Computed values

double perovskite Sr2MgWO6 (I4/m) was studied in r²SCAN, where its formation energy per atom equals -3.02 eV/atom.

TiMoC2 (R-3m) was studied in r²SCAN, where its total magnetic moment per atom equals 0.00 Bohr magnetons per atom.

Within r2SCAN+rVV10, the Sc6Cu2O(1 0 -1) surface (P2_1/c) is found to have a specific surface energy of 1.76 J m⁻².

Within RPBE against the same structure relaxed again, α-TiO (compare: structure) is found to have a DFT-RPBE total energy minus that of the lower structure reported for this attempt of 29 meV per atom.

Within r²SCAN, NbRh (Pmma) is found to have a mean energy for a set of vacant lattice sites of 2.03 eV.

The (10-11) surface of Na12Li3CuMg4Mo12O48 (R-3) was studied in r²SCAN, where its specific surface energy equals 0.56 J m⁻².

the Zr2PbN(10-12) surface (P6_3/mmc) was studied in r²SCAN, where its WF equals 3.54 eV.

A neutral Fe vacancy in full-Heusler Fe2TaAl (Fm-3m) (Fe-rich) was studied in r²SCAN, where its formation energy equals 1.92 eV.

Within r²SCAN, Zr4Ge3Si4P (Amm2) is found to have a compression modulus of 124 GPa.

Within r²SCAN, NaZr6Co2Ni2As7 (P-6m2) is found to have a theoretical density of 6.62 g/cc, a cohesive energy of 5.03 eV/atom and an electronic density of states at the Fermi level N(EF) of 0.303 per eV per atom.

Within r²SCAN, LaEuNi4 (F-43m) is found to have a volume of 15.9 A^3/atom.

CsCaSb (P4/nmm) was studied in r2SCAN+rVV10, where its volume equals 42.6 A^3/atom.